First-principles data

Crystal  Space group  Case  Theory  Mean atomic volume [Å^3/atom]
Sc5As2  C2/c  no spin  r2SCAN meta-GGA  21